r2SCAN+rVV10 run on α-cristobalite SiO2(101) surface with 4.9 Si-H groups per nm², HfCl4 adsorbed, 1.63 nm² cell finished: minimum Cl(molecule)–Si(surface) distance = 3.61 Å, Bader charge of the adsorbate = 0.01 e